Computed values

formula	symmetry	system	theory	remark	result
Fe11Si5	Pm-3m, cubic	-	BEEF-vdW	-	density of states within about 0.4 eV of the Fermi energy 0.864 states/eV per atom; DOS spin polarization near EF 20.19 %; maximum spin magnetic moment on a single atom 2.627 μ_B
FeSi-type PdAl	-	Al-site Zn, substitution level 1/16	r2SCAN	-	density of states within about 0.4 eV of the Fermi energy 0.290 states/eV per atom
In5P3As2	C2/m	Sn substituting for P (site 2 of 2), 1 in 9	HSE06	-	density of states within about 0.4 eV of the Fermi energy 0.387 states/eV per atom
SrAuZnGa2	I-4m2	-	r²SCAN+SOC	-	density of states within about 0.4 eV of the Fermi energy 0.402 states/eV per atom
La4Cu3S4O4	Fmm2	neutral O vacancy (site 1 of 2), 30-atom cell	r2SCAN	-	density of states within about 0.4 eV of the Fermi energy 0.008 states/eV per atom
TaZrS4	P2/m, monoclinic	S-site P (next to 2 Ta and 1 Zr), substitution level 1/16	rVV10	doubtful: the average over energy may be far from the value at the Fermi level itself, and can even change the other way	density of states within about 0.4 eV of the Fermi energy 0.375 states/eV per atom
Mn5Si3-type Zr5Si3	P63/mcm	Pb substituting for Si, 16.7% Pb	MS-PBEl	-	density of states within about 0.4 eV of the Fermi energy 0.528 states/eV per atom
NiIn3	P42/mnm, tetragonal	-	HSE06	-	density of states within about 0.4 eV of the Fermi energy 0.379 states/eV per atom